Calculated properties

Crystal  Symmetry  Case  Functional  Remark  Result
titanium tantalum silicide TiTaSi4  Pmma  -  PET-OMat-S (machine-learned potential)  -  atomic volume 14.7 Å^3/atom
zirconium niobium tungsten nitride ZrNbW2N4  Pmm2  -  DFT-r2SCAN  -  density of states within about 0.4 eV of the Fermi energy 0.241 states/eV per atom
strontium hafnium ruthenium oxide Sr2HfRuO6  I4/m  -  DFT-PBE  doubtful: the cell and its end members may not have kept one structure  energy of mixing ΔE_mix (reference states: SrRuO3 and SrHfO3, both in space group I4/mcm) -4.109 meV per atom
KNO3 phase IV  Pnma  (010) surface, 5.3 Å film  PBE+D3(BJ)  -  ionization energy 5.94 eV
lutetium aluminum gallium boride Lu2AlGaB8  Amm2  (010) surface plane, thickness t = 13.8 Å  DFT-r2SCAN  -  mean nearest-neighbor separation 1.960 Å; film thickness t from the outermost nuclear positions 12.83 Å; shortest nearest-neighbor distance 1.707 Å
tantalum niobium carbide Ta2NbC3  P-3m1  neutral C self-interstitial, supercell size: 24 atoms  DFT-r2SCAN  -  largest host-atom relaxation distance 0.280 Å
rock-salt LaSb  Fm-3m  (001) surface plane, thickness t = 13.1 Å  DFT-PBEsol  doubtful  density of states within about 0.2 eV of the Fermi energy 0.112 states/eV per atom
A-Gd2O3  -  -  HSE06+D3(BJ)  -  net spin moment 2.80 Bohr magnetons per atom